Calculated properties

Crystal, System, Theory, Remark, Onset of the O K-edge absorption (where the cross-section reaches 0.25 Mb) [eV], Centroid of the O K-edge absorption (over 528 to 548 eV) [eV], Peak energy of the O K-edge absorption (1st of 4 peaks) [eV], Peak energy of the O K-edge absorption (2nd of 4 peaks) [eV], Peak energy of the O K-edge absorption (3rd of 4 peaks) [eV], Peak energy of the O K-edge absorption (4th of 4 peaks) [eV]
melt-quenched amorphous InGaZnO4 (quench rate 270 K/ps), "O atom (neighbours Ga at 1.85 Å (which has 4 O), Ga at 1.89 Å (4 O), In at 2.09 Å (5 O)), quenched structure 6, no defects, broadening of 1 eV, energy axis shifted so the ZnO peak matches experiment", r2SCAN with half a core hole, such values missed their lab check; a learned potential made the glass, 532.43, 539.14, 535.1, 537.9, 542.0, 544.6